Calculated properties

fluorinated wz-ZnO(101̄0), 11.9 F nm⁻², ligand transfer F* + AlF(CH3)2 → CH3* + AlF2(CH3), which hands CH3 to a top Zn atom (originally bonded to 4 F and 1 O), 1.34 nm² surface cell by r2SCAN+rVV10 (remark: the surface is metastable, as it has a lower form) => r(C–Zn) for the newly formed bond, product 2.11 Å